α-AlF3(01-12) at its fivefold-coordinated site, reaction Al* + F* + HCl(g) → AlCl* + HF(g) at a top Al atom (originally bonded to 5 F), in-plane supercell area: 1.92 nm2 | r²SCAN+rVV10 (remark: not checked against measurements; a state may be metastable) | ΔE_uptake of the ligand 1.00 eV
fluorinated β-Ga2O3(010) with 11.6 F/nm², reaction Ga* + F* + Htfac(g) → Ga(tfac)* + HF(g) (tfac = trifluoroacetylacetonate) at a top Ga atom (originally bonded to 3 F and 2 O), in-plane supercell area: 1.37 nm2 | HSE06-D3(BJ)//r²SCAN+rVV10 (remark: not checked against measurements; a state may be metastable; the surface is metastable, as it has a lower form) | ΔE_uptake of the ligand -0.79 eV